{"formula": "Ca2BiIrO8", "sg": "Cmmm, #65", "case": "free holes", "xc": "HSE06 + spin-orbit coupling", "300 K Seebeck coefficient when doped to 1e+18 carriers per cubic centimeter [μV K⁻¹]": 669, "300 K Seebeck coefficient when doped to 1e+19 carriers per cubic centimeter [μV K⁻¹]": 471, "300 K Seebeck coefficient when doped to 1e+20 carriers per cubic centimeter [μV K⁻¹]": 275, "300 K Seebeck coefficient when doped to 1e+21 carriers per cubic centimeter [μV K⁻¹]": 95}
{"formula": "Ag5AuF6", "sg": "C2/m, #12", "xc": "r2SCAN + spin-orbit coupling", "remark": "The undoped crystal's own electrons and holes change the coefficient by 10 μV/K or more up to 10¹⁸ per cm³ at 600 K and up to 10²⁰ at 900 K, and the second set's often at heavier doping and lower temperature too. Those values, of which some even have their sign reversed, hang on the gap, and on giving electrons and holes the same relaxation time. r2SCAN usually makes a gap too narrow. HSE06 gives these bands a gap of 1.76 eV", "Seebeck coefficient S of the undoped material in its most conductive direction at 600 K [μV K⁻¹]": -327, "Seebeck coefficient S of the undoped material in its most conductive direction at 900 K [μV K⁻¹]": -284, "undoped Seebeck coefficient along the second-best conducting direction at 600 K [μV K⁻¹]": -212, "undoped Seebeck coefficient along the second-best conducting direction at 900 K [μV K⁻¹]": -234, "intrinsic S at T = 600 K along the principal axis with the smallest σ [μV K⁻¹]": -208, "intrinsic S at T = 900 K along the principal axis with the smallest σ [μV K⁻¹]": -198}
{"formula": "NaGaCr2O8", "sg": "C2/m, #12", "case": "for T = 300 K", "xc": "r2SCAN meta-GGA", "median group velocity vg of the heat carriers in the most thermally resistive direction [km s⁻¹]": 1.4, "median lifetime of the phonons responsible for heat conduction along the hardest heat-flow direction [ps]": 2.8}
{"formula": "Tb4N2Se3", "sg": "C2/m, #12", "case": "for T = 300 K", "xc": "r2SCAN meta-GGA", "phonon thermal conductivity along the a axis [W/mK]": 4.0, "κph ∥ b [W/mK]": 7.0, "c-axis phonon thermal conductivity kph [W/mK]": 4.4}